Computed values

Task: estimate the HSE06 result for Rb3Ag2PbCl9 (space group P-3m1, trigonal).
Answer: calculated band gap 0.00 eV

Task: estimate the HSE06 result for InGaUBr6 (space group P-31c, trigonal).
Answer: calculated band gap 1.93 eV

Q: What does r2SCAN+rVV10 give for Ag6BrCl5 (space group P3m1)?
A: The calculated band gap is 1.41 eV.

Q: What does HSE06 give for Fr2HgSe (space group Fm-3m)?
A: The calculated band gap is 2.26 eV.

Q: What does GW (G0W0 from r2SCAN) give for calcium metavanadate (space group C2/c, monoclinic)?
A: The calculated band gap is 5.56 eV.

Task: estimate the HSE06 result for RhSbF6 (space group Fm-3m, cubic).
Answer: calculated band gap 2.97 eV

Task: estimate the HSE06 result for Rb3Ce2ThSe6 (space group C2/m, monoclinic).
Answer: calculated band gap 0.00 eV

Task: estimate the r2SCAN+rVV10 result for C12H12CoN8 (space group P21/c, monoclinic).
Answer: calculated band gap 1.26 eV